First-principles data

| Compound | Symmetry | System | Theory | Remark | Surface energy [J/m2] |
|---|---|---|---|---|---|
| Pd5Ni | R32 | (10-10) surface, film thickness 6.7 Å | MACE-MPA-0 (machine-learned potential) | - | 1.57 |
| ScAl2Si | I-4m2 | (100) surface, film thickness 9.7 Å | PET-MAD-S 1.6 (machine-learned potential) | - | 1.30 |
| Y2ScN3 | Immm | (010) surface, film thickness 4.8 Å | DFT-HSE06 | - | 1.02 |
| Sr3SeTe2 | Immm | (010) surface, 13.0 Å film | DFT-HSE06 | - | 0.30 |
| Pd3Ni2 | C2/c | (010) surface, film thickness 13.1 Å | DFT-PBEsol | - | 2.20 |
| IrPt2 | P-3m1 | (10-10) surface, film thickness 12.0 Å | MS0 | doubtful: it includes the strain energy of another functional's geometry | 2.31 |
| Sc2N | P63mc | (11-20) surface, film thickness 9.6 Å | PET-OMAD-S (machine-learned potential) | doubtful: the cells may differ in a second way, such as a distortion that only some of them made, so their differences needn't come from the stated change | 1.59 |
| Rh2Ni3 | Immm | (001) surface, film thickness 12.8 Å | DFT-PBEsol | - | 2.54 |
| Cu3Au-type PtCu3 | - | (311) surface, film thickness 6.6 Å | vdW-DF3-opt2 | doubtful: it includes the strain energy of another functional's geometry | 2.05 |
| Mg2NbPd3 | P4/mmm | (110) surface, film thickness 6.2 Å | DFT-r2SCAN | - | 1.55 |
| V4CrMn | P4/mmm | (110) surface, film thickness 4.1 Å | r2SCAN+rVV10 | - | 3.39 |
| hexagonal ScRuSi | - | (10-10) surface, film thickness 5.9 Å | DFT-HSE06 | doubtful: it includes the strain energy of another functional's geometry | 2.45 |
| NbGeAs | P4/nmm | (100) surface, film thickness 5.3 Å | DFT (LDA) | doubtful: it includes the strain energy of another functional's geometry | 1.97 |
| MgLa2 | Cmcm | (001) surface, film thickness 8.6 Å | SCAN+rVV10 | doubtful: it includes the strain energy of another functional's geometry | 0.91 |
| Co4Ni | Immm | (010) surface, film thickness 5.2 Å | DFT-PBEsol | - | 2.96 |
| CaNi2P4 | Fddd | (010) surface, 4.6 Å film | SevenNet-l3i5 (machine-learned potential) | - | 0.68 |